Computed values

An In atom (bonded to 4 O; to 5 O without the defect; 2.17 Å from the defect) at an O vacancy (charge +2; the missing O was bonded to 1 In, 1 Ga and 1 Zn; nearest metals Zn at 1.9 Å, In at 2.2 Å, Ga at 2.5 Å, Ga at 3.2 Å and Ga at 3.3 Å) in low-density amorphous InGaZnO₄ (4.75 g/cm³) was studied in HSE06 on r2SCAN geometries (remark: such values missed their lab check, which had only other elements; a learned potential made the glass), where its ¹¹⁵In quadrupolar coupling constant C_Q equals -221 MHz.